Computed values

non-crystalline TiO₂ with 4.1 surface OH groups per square nanometer, H2O adsorbed on a full inhibitor layer of ethanol (bound by EtOH + OH* → C2H5O* + H2O; 4.1 per nm²), 1.46 nm² periodic slab model; rev-vdW-DF2//r2SCAN+rVV10 (remark: r2SCAN+rVV10 missed its lab check on layers' densities and losses; one patch of a glass that a learned potential made); molecular adsorption energy (negative if bound) -0.71 eV
the gas-phase reaction VOBr3 → VOBr2 + Br; a collision-limit estimate on CCSD(T)//PBE0-D3(BJ) (remark: not checked against measurements); log10 of an upper bound on the high-pressure rate constant in s⁻¹ (200 °C) -11.4; log10 of an upper bound on the high-pressure rate constant in s⁻¹ (300 °C) -6.4; log10 of an upper bound on the high-pressure rate constant in s⁻¹ (400 °C) -2.9
vacant Ga site with added H near the interface between amorphous Al₂O₃ and the amorphous InGaZnO₄ beneath it, 2.2 angstroms inside the InGaZnO₄ (amorphous) from interface 1; r²SCAN (remark: one site in one model; an unsure charge correction; the passivant doesn't stay bonded at the defect; includes a wider rearrangement of the stack; not checked against measurements); binding energy (positive if bound) relative to interstitial H 4.7 Å into the amorphous InGaZnO4 (Fermi level at mid-gap of amorphous InGaZnO4) 0.29 eV
w-Al₀.₆₇Sc₀.₃₃N:B with B at 8.33% of cation sites, (0001) layer biaxially strained by -1%, one Al₂₈Sc₁₆B₄N₄₈ quasirandom cell, no configurational averaging; r2SCAN+rVV10; volume per cation site 22.26 Å³; c/a ratio 1.551; mean internal parameter u 0.3979; mean in-plane stress (positive if tensile) -3.0 GPa
transition-state structure for N diffusing into ZrSi₂(021) (Si termination), axes c < a < b, 1.6 N atoms/nm², between its most stable site on the surface and that up to 2.58 Å deep; rev-vdW-DF2; vibrational frequency of N in the fixed host (lower of two modes across the path) 372 cm⁻¹; vibrational frequency of N in the fixed host (higher of two modes across the path) 586 cm⁻¹
the gas-phase dissociation GaH(NH3) → Ga(NH3) + H; B2GP-PLYP-D3(BJ)//ωB97X-D3(BJ) (remark: not checked against measurements); bond dissociation energy at 0 K 2.75 eV
gaseous SbH2(SiMe3), name: dihydrido(trimethylsilyl)antimony; ωB97X-D3(BJ); Sb-H distance (center to ligand) 1.704 Å; Sb-Si distance 2.544 Å; H-Sb-H angle 92 degrees; H-Sb-Si angle 92 degrees
monoclinic ZrO₂, In hopping between interstitial positions, path: the lowest for long-range travel within one plane, charge +3; HSE (remark: a rival form or path lies close; not checked against measurements); lowest principal value of the saddle's elastic dipole less the ground state's orientation average (positive if it expands the crystal) 5.4 eV; middle principal value of the saddle's elastic dipole less the ground state's orientation average (positive if it expands the crystal) 12.8 eV; highest principal value of the saddle's elastic dipole less the ground state's orientation average (positive if it expands the crystal) 18.7 eV